Calculated properties

| formula | space group | system | method | remark | isotropic hyperfine constant a(²⁹Si) [MHz] | ²⁹Si dipolar hyperfine coupling T (A∥ = a_iso + 2T) [MHz] |
|---|---|---|---|---|---|---|
| diamond cubic Si | Fd-3m | Cr on Si's site, charge -1, spin 3/2, about C3v symmetry, nucleus: Si with 4 Si at 2.33 to 2.36 Å, 4.01 Å from the atom with the most spin, mean of 3 alike | PBEsol on HSE06 geometries | the isotropic part lacks core polarization | -9.02 | -0.45 |
| low quartz (SiO2) | - | Ir_{Si}, charge -3, spin 1, about C1 symmetry, nucleus: Si with 3 O at 1.66 to 1.68 Å and 1 Ir at 2.23 Å, 2.23 Å from the atom with the most spin | r2SCAN on HSE06 geometries | the ground state is unsure; the isotropic part lacks core polarization | 23.6 | -1.01 |
| zinc-blende SiGe | F-43m | Cu on Si's site, an ordered alloy, charge -2, spin 1/2, about Cs symmetry, nucleus: Si with 4 Ge at 2.41 Å, 2.41 Å from the atom with the most spin, mean of 2 alike | r2SCAN on HSE06 geometries | the isotropic part lacks core polarization | -16.5 | -2.92 |
| 4H-SiC | - | Si_{C}-V_{C} associate, 4H polytype, charge -1, spin 1/2, on the quasi-cubic site of C and the quasi-cubic site of C, about C1 symmetry, nucleus: Si with 4 Si at 2.17 to 2.22 Å, part of the defect, 3.35 Å from the atom with the most spin | PBEsol on HSE06 geometries | the isotropic part lacks core polarization | 3.46 | 0.42 |
| beta-Si3N4 | P63/m | Ge on N's site, charge +2, spin 1/2, on the N site with 3 Si at a mean 1.73 Å, about C1 symmetry, nucleus: Si with 3 N at 1.70 to 1.71 Å and 1 Ge at 2.23 Å, 2.23 Å from the atom with the most spin | HSE06 | this charge is never the stable one; the isotropic part lacks core polarization | -13.6 | -4.40 |
| Si2N2O | Cmc21 | Ti on Si's site, charge -1, spin 1/2, about C1 symmetry, nucleus: Si with 1 O at 1.63 Å and 3 N at 1.67 to 1.74 Å, 3.01 Å from the atom with the most spin | DD-PBE0 on HSE06 geometries | the isotropic part lacks core polarization | -29.4 | -1.48 |